Calculated properties

* rutile GeO2 (P42/mnm), vacancy of Ge, charge -2, spin 1, about Ci symmetry: HSE06 hybrid DFT sum of Ge atomic spin populations -0.04 electrons, sum of O atomic spin populations 2.04 electrons
* zinc-blende SiGe, native germanium interstitial, ordered alloy phase, net charge +1, electron spin 1/2, defect symmetry ≈ Cs: DD-PBE0 on HSE06 geometries (remark: this charge is never the stable one) sum of Ge atomic spin populations 0.38 electrons, sum of Si atomic spin populations 0.62 electrons
* diamond cubic Si (Fd-3m, #227), germanium on a lattice site next to nitrogen on a lattice site, charge state 0, total spin 1/2, approximate point group C3v: HSE06 hybrid DFT (remark: sensitive to the k-mesh) sum of Ge atomic spin populations 0.51 electrons, sum of N atomic spin populations 0.08 electrons, sum of Si atomic spin populations 0.41 electrons
* diamond-cubic Ge (Fd-3m, #227), nitrogen on a lattice site, experimental lattice constants, 0 charge state, S = 1/2, approximate C_3v symmetry: r²SCAN on HSE06 geometries (remark: probably depends on the cell's size; sensitive to the k-mesh) sum of Ge atomic spin populations 0.92 electrons, sum of N atomic spin populations 0.08 electrons
* m-ZrO$_{2}$, germanium-on-zirconium substitution, spin-1/2 center with charge +1 and roughly C1 symmetry: HSE06 hybrid DFT sum of Ge atomic spin populations 0.00 electrons, sum of O atomic spin populations 1.04 electrons, sum of Zr atomic spin populations -0.04 electrons
* α-quartz SiO2 (P3221), Ge on Si's site next to N on O's site, charge 0, spin 1/2, about C1 symmetry: HSE06 hybrid DFT sum of Ge atomic spin populations 0.00 electrons, sum of N atomic spin populations 0.90 electrons, sum of O atomic spin populations 0.09 electrons, sum of Si atomic spin populations 0.01 electrons
* HfZrO$_{4}$ (Pc, #7), germanium-on-hafnium substitution, ferroelectric orthorhombic phase with alternating (001) planes of Hf and Zr, q = +1, S = 1/2, near-C1 symmetry: r²SCAN on HSE06 geometries sum of Ge atomic spin populations -0.01 electrons, sum of Hf atomic spin populations -0.01 electrons, sum of O atomic spin populations 1.03 electrons, sum of Zr atomic spin populations -0.01 electrons
* β-Si$_{3}$N$_{4}$, germanium-on-nitrogen substitution, S = 1/2 center of charge +2 and roughly C1 symmetry, on the N site coordinated by 3 Si at 1.73 Å on average: DD-PBE0 on HSE06 geometries (remark: this charge is never the stable one) sum of Ge atomic spin populations 0.33 electrons, sum of N atomic spin populations 0.42 electrons, sum of Si atomic spin populations 0.24 electrons